Calculated properties

bare Pt(111) slab, one impact of a neutral 14.3 eV Xe atom, incident at 45° from the normal, on a line that passes 0.97 Å from Pt at the top and 1.34 Å from Pt at the top, slab at 0 K, depths below the host's highest atom, negative above it | r2SCAN molecular dynamics (remark: one trajectory, not a mean) | kinetic energy of the projectile (at 90.3 fs): 7.30 eV | kinetic energy of the projectile (at 94.3 fs): 6.00 eV | kinetic energy of the projectile (at 133.7 fs): 6.70 eV | kinetic energy of the projectile (at 174.4 fs): 7.13 eV | kinetic energy of the projectile (at 234.7 fs): 7.05 eV | kinetic energy of the projectile (at 275.2 fs): 7.00 eV
free sheet of graphene, one impact of a neutral 35 eV Ar atom, incident along the normal, aimed at a point 0.1 Å from the middle of the widest gap between the top atoms, on a line that passes 1.32 Å from C at the top and 1.36 Å from C at the top, slab at 0 K, depths below the host's highest atom, negative above it | r2SCAN molecular dynamics (remark: one trajectory, not a mean) | kinetic energy of the projectile (at 62.7 fs): 1.43 eV | kinetic energy of the projectile (at 85.6 fs): 1.52 eV | kinetic energy of the projectile (at 108.9 fs): 1.54 eV
bare W(100) slab, one impact of a neutral 8 eV He atom, incident along the normal, on a line that passes 1.18 Å from W at the top and 1.79 Å from W at the top, slab at 0 K, depths below the host's highest atom, negative above it | r2SCAN molecular dynamics (remark: one trajectory, not a mean) | kinetic energy of the projectile (at 0.7 fs): 7.95 eV | kinetic energy of the projectile (at 4 fs): 7.83 eV | kinetic energy of the projectile (at 7.4 fs): 7.50 eV | kinetic energy of the projectile (at 10.8 fs): 6.56 eV | kinetic energy of the projectile (at 14.9 fs): 3.13 eV | kinetic energy of the projectile (at 20.1 fs): 3.08 eV
bare Si(100), with buckled dimers (p(2×2)), one impact of a neutral 50 eV Ar atom, incident along the normal, on a line that passes 1.79 Å from Si at the top and 0.84 Å from Si 1.4 Å below the top, slab at 0 K, depths below the host's highest atom, negative above it | r2SCAN molecular dynamics (remark: one trajectory, not a mean) | kinetic energy of the projectile (at 27.3 fs): 28.01 eV | kinetic energy of the projectile (at 74.9 fs): 3.20 eV | kinetic energy of the projectile (at 207 fs): 2.62 eV | kinetic energy of the projectile (at 279 fs): 3.16 eV | kinetic energy of the projectile (at 357 fs): 3.44 eV